Computed values

Rh, (001) film, about 12 Å thick, with Pt for the outermost Rh; PBE+SOC; density of states within about 0.2 eV of the Fermi level 1.591 states/eV per atom
NiAl, (110)-oriented film, about 14 Å thick; PBEsol; density of states within about 0.2 eV of the Fermi level 0.496 states/eV per atom
C11b WSi2 (001) surface, 7.8 Å film; PBEsol; density of states within about 0.2 eV of the Fermi level 0.614 states/eV per atom
Ta3NbS8 (P-3m1), sheet, 1 layer; r2SCAN+SOC (remark: doubtful); density of states within about 0.2 eV of the Fermi level 0.480 states/eV per atom
IrMoO5 (Amm2); PBE; density of states within about 0.2 eV of the Fermi level 0.278 states/eV per atom
BaNi2AsP (100) surface (I4mm), 7.9 Å film; PBEsol; density of states within about 0.2 eV of the Fermi level 0.837 states/eV per atom
W2Mo (Fmmm), (010) surface, 4.5 Å film; LDA; density of states within about 0.2 eV of the Fermi level 0.911 states/eV per atom
IrCo (11-20) surface (R-3m), 5.3 Å film; PBE (remark: not the ground state); density of states within about 0.2 eV of the Fermi level 1.554 states/eV per atom; spin polarisation near the Fermi level -16.25 %; largest spin moment on one atom 1.817 μB